Computed values

rhombohedral magnesium vanadium iodide MgVI4 [R-3m, rhombohedral], +3.6% [11-20] uniaxial strain | rVV10 | largest spin moment on one atom 2.783 μB | energy relative to the unstrained cell 5.797 meV/atom | uniaxial stress, positive in tension 1.508 GPa
ZrRuNiMg [F-43m], on the lattice of ZrRuNiIn | r²SCAN (remark: doubtful) | largest spin moment on one atom 0.000 μB | Drude plasma energy (mean over directions) 2.372 eV